First-principles data

Formula, Case, Theory, Remark, Result
Ga-site Sn with added F close to the a-Al₂O₃/a-InGaZnO₄ interface, 0.6 Å into the amorphous InGaZnO4 from interface 1, r²SCAN, one site in one model; not checked against measurements, "ΔE_pass relative to F₂ molecules, EF at mid-gap of a-InGaZnO₄ (negative = exothermic) -1.15 eV; ΔE_pass for HF → passivated defect + 1/2 H₂, EF at midgap of a-InGaZnO₄ (negative = exothermic) 1.66 eV"
an O vacancy with added 2 F near the interface of amorphous HfO2 on amorphous In3GaZn2O8, 2.9 Å into the amorphous In3GaZn2O8 from interface 1, r²SCAN, one site in one model; includes a wider rearrangement of the stack; a lower structure may be missing; not checked against measurements, "ΔE_pass relative to F₂ molecules, EF at mid-gap of a-In₃GaZn₂O₈ (negative = exothermic) -6.11 eV; ΔE for passivation by 2 HF with H₂ released, negative if exothermic, EF at mid-gap of a-In₃GaZn₂O₈ -0.47 eV"
an O vacancy with added F near the interface of amorphous SiO2 on amorphous InGaZnO4 (model 2), 2.3 Å into the amorphous InGaZnO4 from interface 1, HSE, one site in one model; the defect moves or rebonds away from this site; an unsure charge correction; a lower structure may be missing; not checked against measurements, "ΔE_pass relative to F₂ molecules, EF at mid-gap of a-InGaZnO₄ (negative = exothermic) -1.66 eV; ΔE_pass for HF → passivated defect + 1/2 H₂, EF at midgap of a-InGaZnO₄ (negative = exothermic) 1.25 eV"
Si dangling bond with two Si back bonds and one O back bond near the Si(001)/SiO₂ interface after F addition, 1.3 Å into the Si from interface 1, HSE, "one site in one model; the site was built around H, so may be tight; a lower structure may be missing; not checked against measurements", "ΔE_rxn for passivation (ref. molecular F₂, EF at Si midgap, neg. = exothermic) -5.42 eV; passivation energy with HF, releasing 1/2 H₂ (negative if exothermic, Fermi level at Si midgap) -2.51 eV"
near-interfacial Si DB (three back bonds to C) with added F in a stack of SiO₂ on (112̄0)-face 4H-SiC, 0.8 Å into the 4H-SiC from interface 1, HSE, "one site in one model; the site was built around H, so may be tight; a lower structure may be missing; not checked against measurements", "reaction energy ΔE for passivation with F₂ molecules as the atom reservoir (ΔE < 0 if exothermic, EF at midgap in 4H-SiC) -5.49 eV; passivation reaction energy (negative if exothermic) from HF, releasing 1/2 H2 (Fermi level at mid-gap of 4H-SiC) -2.59 eV"
an O vacancy with added F near the interface of amorphous HfO2 on amorphous InGa3Zn2O8, 1.4 Å into the amorphous InGa3Zn2O8 from interface 1, r²SCAN, one site in one model; includes a wider rearrangement of the stack; a lower structure may be missing; not checked against measurements, "ΔE_pass relative to F₂ molecules, EF at mid-gap of a-InGa₃Zn₂O₈ (negative = exothermic) -2.25 eV; ΔE_pass for HF → passivated defect + 1/2 H₂, EF at midgap of a-InGa₃Zn₂O₈ (negative = exothermic) 0.57 eV"